Computed values

Q: What does GGA-PBE give for H2Si2O3 in I213?
A: The calculated band gap is 6.82 eV.

Q: What does GGA-PBE give for KCuMn3S4 in #46?
A: The calculated band gap is 0.96 eV.

Q: What does HSEsol give for MgZnTe2 in #122?
A: The calculated band gap is 2.72 eV.

Task: estimate the r²SCAN result for Cs2RbRhF6 in #225.
Answer: calculated band gap 2.80 eV

Experiment gives RuP4 (r, CdP4 type, P21/c) a band gap of 0.38 eV (powder, 300 to 500 K, thermal gap, twice the resistivity activation energy, resistivity vs temperature).
Q: What does HSE give for ruthenium tetraphosphide in #15?
A: The calculated band gap is 1.58 eV.

Q: What does GGA-PBE give for YInF6 in #74?
A: The calculated band gap is 5.57 eV.

Task: estimate the HSE result for CuMo3Se4 in #2.
Answer: calculated band gap 0.00 eV

Task: estimate the DD-r²SCANH with spin-orbit coupling result for NaCuC2 in #123.
Answer: calculated band gap 2.53 eV